amorphous InGaZnO4, H atom (neighbours Ga at 2.09 Å (which has 3 O); nearest O at 2.67 and 2.75 Å; H at 0.774 Å) at an O vacancy holding two H (charge +1; as H2; the missing O was bonded to 2 In and 1 Ga; nearest metals In at 2.1 Å, Ga at 2.3 Å, In at 3.0 Å, Ga at 3.7 Å and Ga at 3.8 Å) by HSE06 on r2SCAN geometries (remark: not checked against measurements; a learned potential made the glass; it may ionize in a larger cell; this form is never the stable one in HSE06) -> ¹H isotropic hyperfine coupling constant -13.5 MHz, smallest-magnitude principal value of the ¹H hyperfine tensor 7.5 MHz, ¹H HFCC (intermediate-magnitude principal component) -24.0 MHz, principal hyperfine parameter A_ii of ¹H (largest in magnitude) -24.1 MHz